* Li2TlAsS4 [I-42m], +1.5% biaxial strain in the (100) plane, other dimensions held: PBEsol electron band mass 1.65 m_e
* Co6Ni2SiGe3 [P3m1]: LDA D(E) averaged from about 0.4 eV below to about 0.4 eV above EF 0.988 states/eV per atom, highest spin moment of any atom 0.001 Bohr magnetons
* SnSi₂O₆ [C2]: PBEsol average of the 4 shortest interatomic distances from the Sn site 1.938 Å
* AuCuIn₂Bi₄ [P3m1], under biaxial strain of -0.5% in the (0001) plane: r2SCAN strain component in the direction normal to (0001) 0.613 %